an extra Mg atom in amorphous SiO2 of low density, charge +2, mean over cells by r²SCAN (remark: not checked against measurements; the glass is a bond-switching model) -> E_m for migration 10 Å away from the lowest-energy site 1.21 eV